Q: What does HSE06 ΔSCF on r2SCAN+rVV10 geometries give for a surface F atom (bonded to Hf; 0.5 Å below the adsorbate-free surface's top heavy atom) beside intact adsorbed H2S on fluorinated (-111) face of monoclinic-phase HfO2 carrying 18.3 fluorine atoms per square nanometer (areal coverage of 0.76 per square nanometer) (remark: its lab check passed, but had no case like this; the surface is metastable, as it has a lower form; a bond of the surface opens)?
A: The F 1s core ionization energy (relative to the vacuum level of the surface with no adsorbate, calibrated using one experimental peak) is 691.15 eV.

Task: estimate the RPBE result for an O vacancy near the interface of monoclinic HfO2(001) on amorphous SiO2 (2.2 Å into the amorphous SiO2 from interface 1, total charge 0, reaction: among the atoms of Si-Si + HCl, a step that breaks Si-Si and Cl-H and forms Hf-Cl, Hf-O, Si-Cl, Si-O and Si-H) (remark: one path at one site in one model; a more direct path may be much lower; HSE06 and r2SCAN have different tops; r2SCAN's zero-point terms may not suit the hybrids; not checked against measurements).
Answer: apparent activation energy relative to the separated neutral site and gas-phase HCl 2.13 eV

Q: What does harmonic transition-state theory on optB88-vdW//rev-vdW-DF2 give for the O*-driven removal of the hfac ligand from Ru(hfac)* as adsorbed CF3C(O)2CHC(CF3)O on ruthenium(0001), leaving Ru* (hfac: hexafluoroacetylacetonate) (remark: the same calculation in rev-vdW-DF2 missed its lab check on barriers; the saddle is only one stage's, and another may be higher; the barrier may be far too high, as the path may not begin at the reactant's lowest pose; DFT didn't follow the whole path)?
A: The log₁₀(k_1/s⁻¹), forward step, per site with θ = 1 for each adsorbed reactant, T = 200 °C is -4.7, the log₁₀(k_1/s⁻¹), forward step, per site with θ = 1 for each adsorbed reactant, T = 300 °C is -1.7, the log₁₀(k_1/s⁻¹), forward step, per site with θ = 1 for each adsorbed reactant, T = 400 °C is 0.5 and the log10 of the reverse rate constant in s⁻¹ at 300 °C, per site at unit coverages is 7.7.

Task: estimate the PBEsol on r2SCAN geometries result for interstitial Co in amorphous MgAl2O4 (net charge +3, Fermi energy at midgap, cell average over ground-state sites) (remark: not checked against measurements; a learned potential made the glass).
Answer: dissolution energy relative to bulk Co 4.31 eV and insertion energy relative to an isolated Co atom -1.51 eV

Q: What does LAK on r2SCAN geometries give for an In atom (bonded to 6 O; 3.63 Å from the defect) at interstitial H (charge -1; as H on metal; nearest metals Ga at 1.6 Å, Ga at 2.3 Å, Ga at 2.4 Å, Ga at 2.8 Å and Ga at 3.0 Å) in amorphous In-Ga-O with In:Ga = 1:5 (remark: such values missed their lab check, which had only other elements; a learned potential made the glass; usually not the lowest form at this charge; the sign means little, as η is near 1)?
A: The quadrupole coupling constant C_Q of ¹¹⁵In is 156 MHz.

Q: What does harmonic transition-state theory on r2SCAN+rVV10//rev-vdW-DF2 give for SiH3CH3* → SiH2CH3* + H* on I-precovered, Si-terminated NbSi2(10-12) (5.2 I/nm²) (1.53 nm² surface supercell) (remark: the same calculation in rev-vdW-DF2 missed its lab check on clean surfaces' barriers; the surface itself rearranges; an adsorbed state may be short-lived; the layer rearranges into a higher form than its reference, and a lower one may exist)?
A: The log10(k_1/s⁻¹), forward step, T = 200 °C is 11.4, the log10(k_1/s⁻¹), forward step, T = 300 °C is 11.3 and the log10(k_1/s⁻¹), forward step, T = 400 °C is 11.2.

Task: estimate the LAK on r2SCAN+rVV10 geometries result for 2H-WSe2 (P63/mmc) with Tc on 4.17% of the W sites (6.7×10²⁰ cm⁻³) (bulk layered crystal, periodic array of neutral dopants, at the undoped r2SCAN+rVV10 lattice, site symmetry mm2, no spin-orbit coupling) (remark: not checked against measurements; another form is close in energy, and other methods may prefer it).
Answer: separation above the conduction band edge of the valley at 0.25 of the way from K to H, undoped host 0.263 eV, doped-minus-undoped energy of the conduction valley at 0.25 of the way from K to H relative to the conduction band edge 0.017 eV, energy of the K valence-band valley below the valence-band maximum in the undoped host 0.222 eV and doping-induced change in the energy separation between the valence band maximum and the valence valley at K -0.016 eV

Task: estimate the HSE06 result for an O vacancy with added NH near the interface of amorphous La2O3 on amorphous SiO2 (1.8 Å into the amorphous La2O3 from interface 1) (remark: one site in one model).
Answer: total spin magnetization in charge state -1 1 Bohr magnetons and maximum on-site spin moment from Hirshfeld partitioning, on La, charge state -1 0.17 Bohr magnetons

Q: What does HSE06 on r2SCAN geometries give for a Ga atom (neighbours O at 1.87, 1.89 and 1.93 Å; nearest metal Ga at 2.98 Å; 3.31 Å from the defect) with the most spin in its sphere at an O vacancy holding one H (charge 0; as H on metal; the missing O was bonded to 2 Ga and 1 Zn; nearest metals Ga at 1.8 Å, Ga at 1.9 Å, Zn at 3.3 Å, Ga at 3.3 Å and Ga at 3.3 Å) in amorphous Ga-Zn oxide (Ga:Zn = 2:1) (remark: a learned potential made the glass; the structure isn't a minimum in HSE06; it may ionize in a larger cell; this form is never the stable one in HSE06)?
A: The site-projected s spin magnetisation (PAW sphere) is 0.170 electrons, the p-electron spin moment of the atom within its PAW sphere is 0.099 electrons and the d contribution to the atomic spin moment inside the PAW sphere is 0.007 electrons.

Q: What does LAK with a full core hole on r2SCAN geometries give for an O atom (of a hydroxyl; neighbours Ga at 1.92 Å (which has 5 O), Ga at 1.95 Å (4 O); H at 0.989 Å; 0.99 Å from the defect) at interstitial H (charge +1; as a hydroxyl; nearest metals Ga at 2.4 Å, Ga at 2.4 Å, Ga at 2.4 Å, Ga at 2.5 Å and Ga at 2.9 Å) in amorphous Ga-Zn-O with Ga:Zn = 5:1 (convolved with a 1 eV broadening function, energies calibrated on the observed peak of ZnO) (remark: such values missed their lab check; a learned potential made the glass)?
A: The O K-edge absorption onset at a cross section of 0.25 Mb is 534.51 eV, the centroid energy of the O K-edge absorption spectrum between 528 and 548 eV is 539.66 eV and the position of the only O K-edge absorption peak is 538.5 eV.

Task: estimate the r²SCAN result for a Zn atom (bonded to 4 O at 1.93 to 2.10 Å) in amorphous In-Zn-O with In:Zn = 1:3 (defect-free, melt-quenched sample 7) (remark: such values missed their lab check; a learned potential made the glass).
Answer: ⁶⁷Zn C_Q -22.6 MHz and asymmetry η_Q of the quadrupole coupling tensor 0.75

Q: What does LAK with a full core hole on r2SCAN geometries give for an O atom (neighbours Zn at 1.93 Å (which has 4 O), In at 2.11 Å (6 O), In at 2.15 Å (5 O), In at 2.53 Å (4 O); 3.1 Å from the defect) at an O vacancy (charge 0; the missing O was bonded to 4 In; nearest metals In at 1.8 Å, In at 2.1 Å, In at 2.2 Å, In at 2.8 Å and In at 3.5 Å) in amorphous mixed oxide of indium, gallium and zinc in the atomic proportions 4:1:1 (convolved with a 1 eV broadening function, energies calibrated on the observed peak of ZnO) (remark: such values missed their lab check; a learned potential made the glass; includes a lasting rearrangement of the glass)?
A: The O K-edge absorption onset at a cross section of 0.25 Mb is 531.08 eV, the centroid energy of the O K-edge absorption spectrum between 528 and 548 eV is 538.09 eV, the energy of the 1st of 4 peaks in the oxygen K-edge X-ray absorption spectrum is 532.8 eV, the energy position of oxygen K-edge XANES peak 2 of 4 is 535.5 eV, the O K-edge XAS peak energy E_peak (3rd of 4) is 538.8 eV and the O K-edge XANES peak energy (peak 4 of 4) is 544.8 eV.

Task: estimate the harmonic transition-state theory on optB88-vdW//rev-vdW-DF2 result for the elementary step CH3NCH* → CH3NC* + H* at the Al/Ru-terminated (110) surface of RuAl (remark: the same calculation in rev-vdW-DF2 missed its lab check on barriers).
Answer: log10(k_1/s⁻¹), forward step, T = 200 °C 8.0, log10(k_1/s⁻¹), forward step, T = 300 °C 9.2, log10(k_1/s⁻¹), forward step, T = 400 °C 10.1 and log10 of the reverse rate constant in s⁻¹ at 300 °C, per site at unit coverages 6.8

Task: estimate the GGA-PBEsol result for Co [P6_3/mmc] (shear plane (11-22), shear direction [-1-123], remaining stresses zero).
Answer: cell magnetic moment M_tot (2 atoms, 14% shear strain) 3.22 Bohr magnetons, cell magnetic moment M_tot (2 atoms, 14.9% shear strain) 3.23 Bohr magnetons, cell magnetic moment M_tot (2 atoms, 15.8% shear strain) 3.23 Bohr magnetons and cell magnetic moment M_tot (2 atoms, 17.5% shear strain) 3.25 Bohr magnetons

Task: estimate the transition-state theory with Eckart tunneling on ωB97M-V//ωB97X-D3(BJ) result for the gas-phase formation of AlHCl2 and CH4 from AlH(CH3)Cl and HCl by protonolysis (remark: this method missed its lab check on rates).
Answer: log10(k_∞/cm³ molecule⁻¹ s⁻¹) at 100 °C -15.1, log10(k_∞/cm³ molecule⁻¹ s⁻¹) at 200 °C -14.7, log10(k_∞/cm³ molecule⁻¹ s⁻¹) at 300 °C -14.4 and log10(k_∞/cm³ molecule⁻¹ s⁻¹) at 400 °C -14.1

Q: What does r2SCAN+rVV10 give for Si0.5Ge0.5(100)-(2×1), with one Cl on each dimer atom, after adsorbing 13.1 O per nm² (1.23 nm² cell) (remark: a rebuilt layer, which a real surface needn't reach; one random arrangement of the alloy)?
A: The ⟨q_Bader⟩, added O, CN_Si = 2 is -1.68 e and the mean bonded O-Si interatomic distance, added O attached to 2 Si is 1.621 Å.

Task: estimate the harmonic transition-state theory on r2SCAN+rVV10//rev-vdW-DF2 result for the reaction ScCp3* → ScCp2* + (Cp)* on Al/Sc-terminated Al3Sc(111) precovered with 6.9 CH3 per nm² (2.03 nm² surface supercell) (remark: the same calculation in rev-vdW-DF2 missed its lab check on clean surfaces' barriers; the surface itself rearranges; the layer rearranges into a higher form than its reference, and a lower one may exist; only an estimate, as no saddle converged; may be too fast, as any rise to the separated fragments isn't counted).
Answer: log10(k_1/s⁻¹), forward step, T = 200 °C 2.2, log10(k_1/s⁻¹), forward step, T = 300 °C 3.8 and log10(k_1/s⁻¹), forward step, T = 400 °C 5.0

Q: What does DD-r2SCAN give for Na on Ga's site in β-Ga2O3 [C2/m] (on the Ga site with 6 O neighbours at a mean 2.00 Å, net spin 1 μB at charge +1 and 0 μB at charge 0) (remark: the host also self-traps holes; from an extrapolated curve; such barriers missed their lab check, and real ones can be far lower)?
A: The classical hole-capture energy barrier from the crossing of the configuration-coordinate curves, initial charge 0 is 0.05 eV.

Task: estimate the RPBE on r2SCAN geometries result for an Y dopant on a Ta site in Ta4N3 (tantalum nitride) [I4/mmm] (NaCl-type lattice with ordered vacancies, most favourable of the nonequivalent sites) (remark: not checked against measurements).
Answer: solution energy of Y relative to bulk Y and bulk Ta -0.71 eV

Q: What does r²SCAN give for W substituting for Ni at the (101) twin boundary in MnP-type NiSi (1.98 solute atoms per nm²) (remark: a lower structure may exist)?
A: The shortest W-Si contact is 2.47 Å, the shortest W-Ni contact is 2.62 Å, the net Bader charge of the W solute atom is 0.24 e and the extra boundary-normal displacement of the grains compared with the clean boundary (positive = expansion) is -0.01 Å.

Task: estimate the HSE06 ΔSCF on r2SCAN geometries result for a defect pair of a Ca dopant on an Y site and an O vacancy in cubic Y2O3 [Ia-3] (charge -1, on the Y site with 6 O at 2.28 Å, atom: Ca with 5 O at 2.33 to 2.37 Å, part of the defect) (remark: such values missed their lab check, which had only other elements).
Answer: Ca 2p core-level binding energy shift relative to substitutional Ca on the Y site in charge state -1 -0.48 eV

Task: estimate the LDA result for a parallel bilayer of MgCl2 on SnS2 midway between AbC AbC and AbC BcA stacking (sites lettered from the bottom, anions in capitals, strained to a common lattice) (remark: not checked against measurements).
Answer: E_rel (reference: AbC AbC stacking) 11.24 meV per unit cell, interlayer spacing d (between the facing atomic planes) 3.100 Å and change in electrostatic potential from the bottom vacuum to the top vacuum 107.6 mV

Task: estimate the binary-encounter-Bethe (BEB) theory on G0W0 levels//ωB97X-D3(BJ) result for gaseous GaH3(NMe3) (name: trihydrido(trimethylamine)gallium) (remark: not checked against measurements).
Answer: k_iz (Maxwellian, T_e = 2 eV) 3.8e-16 m³/s, k_iz (Maxwellian, T_e = 3 eV) 3.1e-15 m³/s, k_iz (Maxwellian, T_e = 5 eV) 2e-14 m³/s and k_iz (Maxwellian, T_e = 10 eV) 1.1e-13 m³/s

Task: estimate the binary-encounter-Bethe (BEB) theory on G0W0 levels//ωB97X-D3(BJ) result for gaseous CdF2 (name: cadmium difluoride) (remark: not checked against measurements).
Answer: k_iz (Maxwellian, T_e = 2 eV) 3.8e-17 m³/s, k_iz (Maxwellian, T_e = 3 eV) 5e-16 m³/s, k_iz (Maxwellian, T_e = 5 eV) 4.7e-15 m³/s and k_iz (Maxwellian, T_e = 10 eV) 3.3e-14 m³/s